- gaseous WOCl4(thf)⁻, doublet, anion of: tetrachlorooxo(tetrahydrofuran)tungsten: ωB97X-D3(BJ) Hirshfeld spin population per Cl atom 0.05, Hirshfeld spin population on the tetrahydrofuran ligand 0.01